{"formula": "monoclinic CaLa2Cu2Al7", "sg": "C2/m", "case": "neutral Ca antisite on the La site, 36-atom cell", "xc": "r2SCAN+rVV10", "density of states within about 0.4 eV of the Fermi level [states/eV per atom]": 0.390}
{"formula": "orthorhombic Ca2MgPt4Ge3", "sg": "C222", "case": "neutral vacant Pt site (site 2 of 3), 30-atom cell", "xc": "r2SCAN+D3(BJ)", "density of states within about 0.4 eV of the Fermi level [states/eV per atom]": 0.437}
{"formula": "orthorhombic Mg2Pt5Au", "sg": "Pbam", "case": "neutral vacant Pt site (site 2 of 3), 32-atom cell", "xc": "r2SCAN-L", "density of states within about 0.4 eV of the Fermi level [states/eV per atom]": 0.724}
{"formula": "3R-NbSe2", "xc": "rVV10", "density of states within about 0.4 eV of the Fermi level [states/eV per atom]": 0.758}